crystal; space group; system; theory; remark; result
IrCu3; P-6m2, #187; -; HSE; without LO-TO splitting; highest zone-center phonon 228 cm⁻¹
ordered Mg0.5Cd0.25Zn0.25Se; Pmm2, #25; -; PET-MAD-S 1.6 (machine-learned potential); -; formation energy -1.14 eV per atom
ZrTiVS6; P3m1; -; HSE06+D3(BJ); -; magnetic moment 0.11 μB per atom
ordered Sc0.5Al0.5N; P4/mmm, #123; at 3 GPa; SCAN; -; volume 9.9 Å³ per atom